First-principles data

O_i in a-InGaZnO4 (quench rate 3 K/ps) (at a site where it rests at charge 0 as a peroxide ion, with O bonded to Ga at 2.04 Å, Zn at 2.13 Å, In at 2.27 Å, and O bonded to In at 2.16 Å, In at 2.20 Å) was studied in DD-PBE0 (remark: a learned potential made the glass; not checked against measurements, and a related check on crystals missed; a single hole may be bound too weakly; one site in one model; includes a lasting rearrangement of the glass), where its effective correlation energy U_eff equals -1.27 eV. Within ωB97M-V without VV10//ωB97X-D3(BJ), gaseous SnH2Et (name: ethyldihydridotin) (remark: not checked against measurements) is found to have an electronic contribution to the mean static polarizability of 10.8 Å^3. the asymmetric Σ3 [1-10] tilt boundary in NaCl-type MgO with (22-1) of one grain facing (001) of the other was studied in HSE (remark: from thin grains and few k-points, so it can be tenths of an eV off; the two grains' band edges are offset, which narrows the gap), where its computed Eg equals 4.59 eV, its highest occupied level relative to the bulk valence band maximum equals -0.05 eV and its lowest unoccupied level measured from the bulk CBM equals -1.25 eV. Within r²SCAN, the C_{O} defect in rutile tin(IV) oxide (P42/mnm) (charge +2, C1 symmetry, local vibrational mode: the highest of 3, mainly a stretch of O-C) is found to have a mode kinetic energy fraction on the defect C of 0.65, a normalized kinetic energy distribution (KED) weight in the mode for a neighboring O atom 1.27 Å away from the defect's C of 0.34 and a vibration angle of the defect's C atom with respect to the c-axis of 83 °.